Calculated properties

## zirconium silicide ZrSi<sub>2</sub> (Cmcm, no. 63), cleavage along the (100) plane, C49 structure, axes c < a < b, a cut that shares one atomic plane's atoms between the two sides, with 1 Zr and 1 Si per cell outermost on one side and 1 Zr and 3 Si per cell on the other
RPBE on rescaled r2SCAN geometries results
remark: not checked against measurements
Griffith work of fracture after relaxation in a 1×1 in-plane cell (both fracture surfaces together): 3.26 J/m²

## tetragonal SrTiO<sub>3</sub>, substitutional Cd impurity at the Ti site, net spin 0 μB at charge 0 and 1 μB at charge -1
r2SCAN meta-GGA results
remark: one charge is never the lowest (negative U); one vibration describes it poorly; the carrier changes its orbital on the way; depends on the cell's size; may include a distortion of the host itself; such barriers missed their lab check, and real ones can be far lower
ΔE<sub>b</sub> for electron capture, q = 0 (classical, from potential energy curves along the configuration coordinate): 0.17 eV